When the reaction C6H11O* + H* → C6H12O at a full inhibitor layer of 3-hexyne (bound by hexyne + H* → C6H11*; 2.7 per nm²) on amorphous TiO2 with 4.1 OH per nm² (1.46 nm² cell) is calculated with transition-state theory on ωB97M-V//r2SCAN+rVV10 (remark: r2SCAN+rVV10 missed its lab check on layers' densities and losses; one patch of a glass that a learned potential made), the Arrhenius parameter E_a for the forward rate constant at 250 °C is 0.77 eV, the lg(k_forward/s⁻¹) at 250 °C is 5.7, the log k_b (base 10, backward reaction, s⁻¹) at 250 °C is 11.7, the Arrhenius activation energy of the gaseous product's desorption step, 250 °C is 1.48 eV and the log10 k_des (k_des in s⁻¹) for the gaseous product at 250 °C is 4.5.
We ran r2SCAN + Boltzmann transport with a constant mean free path on PtPb3Bi (space group P42/mnm) (r²SCAN geometry) (remark: not checked against measurements; without dispersion, so weakly bound layers or chains may lie too far apart) and found that its three-axis average of the transverse orbital MR at a field-mean free path product of 100 T nm is 6.0 %, its three-axis average of the transverse orbital MR at a field-mean free path product of 1000 T nm is 100 %, its longitudinal Lorentz-force magnetoresistance Δρ/ρ_0 (three-axis mean, B × mean free path = 100 T nm) is 2.7 % and its longitudinal Lorentz-force magnetoresistance Δρ/ρ_0 (three-axis mean, B × mean free path = 1000 T nm) is 35 %.
When (dimethylamino)trimethylsilane adsorbed on Cu2O(100) with 5.6 bridging OH/nm² (model of native copper oxide) (1.43 nm² supercell, gas pressure 10 Pa) is calculated with transition-state theory on optB88-vdW//r2SCAN+rVV10 (remark: not checked against measurements), the base-10 logarithm of the equilibrium fractional coverage of the intact adsorbate at 250 °C, without reactions is -4.3.
When an O atom (neighbours In at 2.08 Å (which has 4 O), In at 2.20 Å (5 O), In at 2.22 Å (5 O), In at 2.23 Å (5 O); 2.3 Å from the defect) at an O vacancy (charge 0; the missing O was bonded to 3 In; nearest metals In at 1.7 Å, In at 1.9 Å, In at 2.3 Å, In at 3.1 Å and Ga at 3.3 Å) in amorphous In-Ga-Zn-O (In:Ga:Zn = 2:1:1) is calculated with LAK on r2SCAN geometries (remark: such values missed their lab check; a learned potential made the glass), the ¹⁷O NMR quadrupolar coupling parameter C_Q is -2.12 MHz and the η_Q is 0.15.
We ran HSE06 ΔSCF on a Si atom (bonded to 3 N at 1.79 to 1.97 Å; 0.0 Å from the defect's centre; 2.5 Å into the amorphous Si3N4 from the interface) at a Si dangling bond (backed by three N) (charge -1; 2.5 Å into the amorphous Si3N4 from the interface) in a stack of SiO2/Si3N4 interface model 2 (remark: atoms' shifts narrowly missed their lab check; one small model of the interface; the frozen core made Si's shifts 12% too large in test molecules) and found that its Si 2p binding energy shift relative to the average inside the defect-free amorphous Si3N4 is -2.10 eV.
We ran rev-vdW-DF2 on MoNI* decomposition to MoN* + I* over Mo/N-terminated β-Mo2N(001) (remark: this method missed its lab check) and found that its E_TS − E_IS, with the adsorbed reactant as initial state is 0.22 eV.
When an In atom (bonded to 4 O at 1.99 to 2.12 Å) in amorphous In-Ga-Zn oxide (In:Ga:Zn = 2:2:1) (defect-free, quenched sample 8) is calculated with r2SCAN with semicore states (remark: such values missed their lab check, which had only other elements; a learned potential made the glass; the sign means little, as η is near 1), the ¹¹⁵In C_Q is -368 MHz.
We ran r2SCAN ΔSCF on r2SCAN+rVV10 geometries on a surface Ti atom (bonded to 5 N, and to O of the adsorbate; 0.1 Å below the adsorbate-free surface's top heavy atom; one of 3 alike) beside intact adsorbed tricarbonyl(1,3-cyclohexadiene)ruthenium on pristine TiN(100) (areal coverage of 0.86 per square nanometer) (remark: its lab check passed, but had no case like this; its calibration, in a metal, may not carry over) and found that its titanium 2p3/2 electron binding energy below the Fermi level after calibration against a single experimental peak is 454.91 eV.
When CoCp2 adsorbed on hydroxylated monoclinic HfO2(-111), with 2.3 terminal OH and 2.3 bridging OH per nm² (associative (non-dissociative) adsorption at 0.76 nm⁻²) is calculated with HSE06-D3//r2SCAN+rVV10 (remark: not checked against measurements), the binding energy to the surface (negative if bound) is -1.02 eV.
When a SrRuO3/t-PbTiO3 (P4mm)/SrRuO3 (001) junction with SrO-terminated electrodes at zero bias (short circuit) (17 cation planes thick, ending in TiO2, cubic perovskite SrRuO3 strained to fit the film, abrupt single-domain model, with Hf in place of all the outermost cations at its top interface, polarized away from the top interface) is calculated with RPBE on r2SCAN+rVV10 geometries (remark: the same calculation in HSE06 missed its lab check; sensitive to spin; carriers spilled into the film in r2SCAN+rVV10, so barriers and fields reflect a pinned band edge, not the interface), the electron Schottky barrier height with polarization pointing away from the interface is 0.83 eV, the electron injection barrier at the electrode to which the polarization points is -0.35 eV, the depth of the valence-band maximum below the electrode Fermi level (P away from the interface) is 0.88 eV and the hole barrier height for polarization directed toward the interface is 2.06 eV.
When interstitial H in amorphous In-Ga-Zn oxide (In:Ga:Zn = 1:3:2) (charge -1, as a hydroxyl whose O is bonded to Ga at 1.89 Å, Zn at 2.19 Å, with the next O 2.2 Å from H) is calculated with DFT-r2SCAN (remark: a learned potential made the glass; this method's wavenumbers just missed their lab check), the harmonic O–H stretch wavenumber is 3738 cm⁻¹, the oxygen–hydrogen bond length is 0.966 Å and the H Bader charge is 0.57 e.
We ran DFT-PBEsol on Ru_6 on one layer of hexagonal BN (h-BN) (most stable configuration found, no reaction with the surface) (remark: the same calculation in r2SCAN+rVV10 missed its lab check) and found that its binding energy per atom relative to isolated adatoms (positive = bound) is 3.04 eV, its energy cost of splitting off one atom as an isolated adatom is 4.12 eV, its E/atom above the bulk metal is 3.11 eV, its cohesive energy per atom of the adsorbed cluster, including its bonding to the surface, vs. free atoms (positive = bound) is 4.66 eV, its energy to split into supported clusters of 4 and 2 atoms is 6.42 eV and its energy to split into supported clusters of 3 and 3 atoms is 7.15 eV.
We ran PBE0-D3(BJ) on gaseous [ZrI4]2 and found that its shortest Zr–I bond distance between the central atom and a ligand is 2.688 Å, its longest zirconium-iodine distance from centre to ligand is 3.205 Å, its intrinsic atomic orbital (IAO) charge of the central Zr atom is 0.76 e, its Bader charge of the central Zr atom is 2.00 e and its through-space distance between the two central atoms is 3.795 Å.
When F_Ta defect at a depth of 3.3 Å in N-terminated ε-TaN(10-11) (F moves off-site on relaxation) is calculated with r2SCAN+rVV10 on rescaled rev-vdW-DF2 geometries (remark: the same calculation in rev-vdW-DF2 missed its lab check on pure metals), the substitution energy ΔE_sub (F source: HF gas minus 0.5 H2, Ta sink: solid Ta) is 4.36 eV.
We ran HSE06-D3(BJ)//r2SCAN+rVV10 on the reaction [C2H3O2]* + MoO2Cl2 → Cl* + [C2H3O2]MoO2Cl at a full inhibitor layer of acetic acid (bound by AcOH + OH* → C2H3O2* + H2O; 3.4 per nm²) on amorphous SiO2 with 4.1 OH/nm² (supercell area of 1.45 nm²) (remark: not checked against measurements; one patch of a glass that a learned potential made; the by-product is still bonded; the slab has a lower form) and found that its ΔE_rxn from separated reactants to the byproduct-bound intermediate is 0.26 eV.
When polar orthorhombic (Pca21) ZrO2 with Mg on 3.12% of the cation sites and compensating vacancies on 1.56% of the O sites ((001) film at -1% biaxial strain, one quasi-random Zr31MgO63 cell, uniform polarization reversal with the polar and spacer layers swapping roles) is calculated with DFT-PBEsol (remark: the same calculation in r2SCAN+rVV10 missed its lab check; real films switch at far lower fields), the ideal coercive field from the steepest point of the switching energy profile, forward is 8.5 MV/cm and the backward-switching intrinsic E_c, from the steepest gradient of the energy–polarization path is 6.5 MV/cm.
When the H3O⁺-promoted hydrolysis of the Si–N bond of the Si3N4 model cluster Si(NH2)F2-NHSiH3 in water (3 additional explicit water molecules, 1 M etchant, associative mechanism) is calculated with r2SCAN-D4/SMD//B3LYP-D4 (remark: this method missed its lab check), the Gibbs energy change ΔG for forming the prereaction complex from the separated reactants at 25 °C is 27.4 kJ mol⁻¹, the ΔG‡(TS1) vs. separated reactants (Si–O formation, 25 °C) is 37.6 kJ mol⁻¹, the free energy of intermediate 1 (adduct) at 25 °C with respect to the separated reactants is -17.2 kJ mol⁻¹, the relative free energy at 25 °C of the adduct formed as the second intermediate, with the sum of the isolated reactants set to zero is -20.6 kJ mol⁻¹, the Gibbs energy ΔG of transition state 3 (involving 2 hydrogen transfers) at 25 °C referenced to the reactants at infinite separation is -15.0 kJ mol⁻¹ and the Gibbs energy of the third reaction intermediate (adduct) minus the summed Gibbs energies of the individual reactants at 25 °C is -40.7 kJ mol⁻¹.
When gaseous CoF2 (name: cobalt difluoride) is calculated with ωB97M-V//ωB97X-D3(BJ) (remark: not checked against measurements), the first vertical ionization energy is 11.48 eV, the IE_ad is 11.25 eV, the vertical first electron affinity is 1.87 eV, the electron affinity (adiabatic) is 1.95 eV and the vertical electron detachment energy of the anion is 2.05 eV.
We ran DFT-HSE06 on interstitial H in amorphous In-Ga-Zn oxide (In:Ga:Zn = 2:3:1) (mean over 5 sites with 3 In around the hydroxyl's O) (remark: a learned potential made the glass; not checked against measurements) and found that its smallest single-jump barrier for the proton to move to another O, charge +1 is 0.61 eV.
We ran optB88-vdW//rev-vdW-DF2 on the reaction Mo(CH2CHCH2)Cp(CO)2* → Mo(CH2CHCH2)Cp(CO)* + CO* on Mo(110) precovered with 11.4 H per nm² (A = 1.75 nm²) (remark: the same calculation in rev-vdW-DF2 missed its lab check on clean surfaces' barriers; an adsorbed state may be short-lived; no saddle, as the path falls straight to the products) and found that its activation energy along the proposed path, from the adsorbed reactant is 0.19 eV.
When the intermediate in the aqueous cleavage of the Al-N bond of [Al(OH)3-NH2]⁻ (a cluster model of AlN in an alkali) by H2O2 (keeping its O-O bond) (3 further explicit waters, etchant at 1 mol/L, a path on which the metal first binds the new group; at this point: with the bond whole and a new group other than water on the metal) is calculated with ωB97M-V/SMD//B3LYP-D4, the Wiberg bond order (WBO) of the aluminum–nitrogen bond to the leaving group is 0.33, the IAO atomic charge at the Al centre is 1.43 e and the IAO-derived partial atomic charge on the N being displaced is -0.80 e.
When the electron-impact fragmentation of Si3Cl8 gas into a rearranged SiCl3SiClSiCl3⁺ cation and the atomic anion Cl⁻ (parent molecule: octachlorotrisilane) is calculated with B2GP-PLYP-D3(BJ)//ωB97X-D3(BJ) (remark: not checked against measurements), the minimum energy thermochemically required for the reaction at 0 K is 8.43 eV.
We ran DFT-HSE06 on Fe_i–H_i in diamond cubic silicon (charge +2, spin 3/2, about Cs symmetry, nucleus: Si with 4 Si at 2.34 to 2.36 Å, 4.54 Å from the atom with the most spin) (remark: the isotropic part lacks core polarization) and found that its smallest-magnitude principal value of the ²⁹Si hyperfine tensor is -1.94 MHz, its ²⁹Si hyperfine parameter A_2 (principal values ordered by magnitude) is -2.03 MHz and its largest-magnitude principal value of the ²⁹Si hyperfine tensor is -3.72 MHz.
We ran rev-vdW-DF2 on interstitial O in the Pd(111) subsurface (1.7 O atoms/nm², lowest-energy site within 2.15 Å below the surface) and found that its O local vibrational mode (LVM) frequency, lowest of three, host frozen is 417 cm⁻¹, its middle of the three vibrational frequencies of O (host atoms fixed) is 418 cm⁻¹ and its frequency ν of the stiffest of the three localized O modes with the host held fixed is 473 cm⁻¹.